DFT results

P42/nmc-phase HfO2 with 6.25% Si on the cation sublattice, dopants filling neighbouring cation planes one by one, the planes normal to the b axis of the polar phase, σ = 0, Hf30Si2O64 supercell by PBEsol (remark: not checked against measurements) -> calculated energy band gap (counting any defect levels) 4.45 eV